We ran transition-state theory on r2SCAN+rVV10 on an individual W atom on the (111) surface of Ir (remark: this method missed its lab check on barriers) and found that its hopping rate per path in the easiest direction at 25 °C is 15 s⁻¹, its hopping rate per path in the easiest direction at 100 °C is 2900 s⁻¹, its hopping rate per path in the easiest direction at 250 °C is 1.1e+06 s⁻¹ and its hopping rate per path in the easiest direction at 400 °C is 3e+07 s⁻¹.

When a single copper adatom on copper (111) with magnesium on a quarter of the top-layer lattice sites is calculated with transition-state theory on PBEsol with r2SCAN+rVV10's prefactor (remark: not checked against measurements; the added element's arrangement is assumed), the hopping rate per path in the easiest direction at 25 °C is 40 s⁻¹, the hopping rate per path in the easiest direction at 100 °C is 7000 s⁻¹, the hopping rate per path in the easiest direction at 250 °C is 2.5e+06 s⁻¹ and the hopping rate per path in the easiest direction at 400 °C is 6.6e+07 s⁻¹.

We ran transition-state theory on r2SCAN+rVV10 on an individual Ta atom on the (0001) surface of Ru (remark: this method missed its lab check on barriers) and found that its hopping rate per path in the easiest direction at 25 °C is 1100 s⁻¹, its hopping rate per path in the easiest direction at 100 °C is 79000 s⁻¹, its hopping rate per path in the easiest direction at 250 °C is 1.1e+07 s⁻¹ and its hopping rate per path in the easiest direction at 400 °C is 1.6e+08 s⁻¹.

We ran transition-state theory on r2SCAN+rVV10 on a single Cu adatom on Mo(110) with Mg in a quarter of its top layer (remark: not checked against measurements; the added element's arrangement is assumed) and found that its hopping rate per path in the easiest direction at 25 °C is 3.2 s⁻¹, its hopping rate per path in the easiest direction at 100 °C is 890 s⁻¹, its hopping rate per path in the easiest direction at 250 °C is 540000 s⁻¹ and its hopping rate per path in the easiest direction at 400 °C is 1.9e+07 s⁻¹.